AgCuSb (P4/nmm) by vdW-DF-cx → mean atomic volume 18.7 A^3/atom
Y5ScN4 (C2/m) by r2SCAN+rVV10 → mean atomic volume 17.5 A^3/atom